* Cr2MoO9 (Cmmm): PBEsol DOS within ~0.4 eV of EF 0.336 states/eV per atom, spin polarization P close to the Fermi level -6.79 %, max. atomic spin moment ms 0.050 μ_B
* filled skutterudite LaFe4P12: LDA (remark: doubtful) DOS within ~0.4 eV of EF 0.281 states/eV per atom
* ScInCd2Al2O8 (Pm): PBEsol calculated lowest direct band-gap energy E_dir 1.561 eV
* Cu2Mn2AsSb (P2_1/m): SevenNet-0 (machine-learned potential) min. optical phonon freq. at Γ (imag. as negative) 36.77 cm^-1